Computed values

CdHg2Te3 (Pmm2) was studied in vdW-DF3-opt2 (remark: doubtful: it includes the strain energy of another functional's geometry), where its heat of formation equals -0.16 eV per atom.

the zirconium titanium germanide Zr2TiGe2 (P4/mbm, #127) was studied in WC (remark: doubtful: it includes the strain energy of another functional's geometry), where its heat of formation equals -0.84 eV per atom.

Ba5Bi2O2 (C2/m) was studied in DFT (r2SCAN), where its heat of formation equals -1.86 eV per atom.

MgMnBi2S4Cl2 (C2/m) was studied in hybrid DFT (HSE06) (remark: not the ground state), where its heat of formation equals -1.02 eV per atom.

In the lab, NiTi (phase not stated) shows a formation enthalpy of -66.53 kJ/mol (298 K). Within DFT (PBEsol), intermetallic NiTi (I4/mmm, #139) is found to have a heat of formation of -0.37 eV per atom.

Within DFT-LDA, the barium magnesium oxide BaMgO2 (P3121, #152) is found to have a heat of formation of -2.89 eV per atom.

the yttrium manganese iron germanide Y2Mn3FeGe4 (C222, #21) was studied in DFT (PBEsol), where its heat of formation equals -0.53 eV per atom.

Within PET-MAD-S 1.6 (machine-learned potential), Hg4PoTe3 (Pm-3m, #221) is found to have a heat of formation of -0.04 eV per atom.

Within PET-OMat-S+D3(BJ) (machine-learned potential), a sheet of Na2PtI6 (R-3) (1 layer) is found to have a heat of formation of -0.85 eV per atom.

Mo2CoRh3Cu2 (C222) was studied in r2SCAN-L (remark: doubtful: it includes the strain energy of another functional's geometry), where its heat of formation equals -0.03 eV per atom.

Within BEEF-vdW, the sodium silver lead selenide NaAgPbSe2 (P2/c, #13) is found to have a heat of formation of -0.57 eV per atom.

Ca2BN2F (Pnma, #62) was studied in DFT (r2SCAN), where its heat of formation equals -2.10 eV per atom.